{"compound": "polar Pca2₁ ZrO2 containing La on 6.25% of cation sites together with compensating O-site vacancies on 1.56% of O sites", "system": "epitaxial constraint: polar phase (111), biaxial strain +3%, orientation of lowest energy for this phase, 1 SQS, Zr30La2O63", "method": "r2SCAN meta-GGA", "remark": "not checked against measurements", "E − E(monoclinic film) [meV per formula unit]": 45.9}